Computed values

an O vacancy with added Cl near the interface of amorphous HfO2 on amorphous SiO2, 0.3 Å into the amorphous HfO2 from interface 1 / DFT (r2SCAN) (remark: one site in one model; not checked against measurements) / binding energy E_b referenced to an isolated Cl atom, positive for a bound state, with the defect charge unchanged at +1 4.45 eV / binding energy E_b referenced to an isolated Cl atom, positive for a bound state, with the defect charge unchanged at 0 2.00 eV / binding energy with respect to atomic Cl (positive = exothermic binding) at E_F = E_C of amorphous HfO2 4.41 eV
As dangling bond (backed by one Al, one Ga and one In) with added Cl near the interface of Al2O3 on As-terminated In0.5Ga0.5As(001), 1.1 Å into the In0.5Ga0.5As from interface 1, the upper As-terminated (001) face of In0.5Ga0.5As against Al2O3 / hybrid DFT (HSE06) (remark: one site in one model; the site was built around H, so may be tight; a lower structure may be missing; the passivant doesn't stay bonded at the defect; the defect moves or rebonds away from this site; not checked against measurements) / binding energy E_b referenced to an isolated Cl atom, positive for a bound state, with the defect charge unchanged at 0 3.52 eV / binding energy relative to an isolated Cl atom (positive if bound) with the Fermi level at the valence band maximum of In0.5Ga0.5As 2.97 eV / Cl binding energy E_b (free-atom reference, positive if bound, E_F at In0.5Ga0.5As midgap) 3.23 eV / BE w.r.t. free Cl atom (positive = bound, E_F at In0.5Ga0.5As CB edge) 3.49 eV
a regular Si-Si bond with added Cl near the interface of nitrided SiO2 on Si(001), 1.2 Å into the Si from interface 1 / DFT (r2SCAN) (remark: one site in one model; the defect moves or rebonds away from this site; not checked against measurements) / binding energy E_b referenced to an isolated Cl atom, positive for a bound state, with the defect charge unchanged at 0 1.59 eV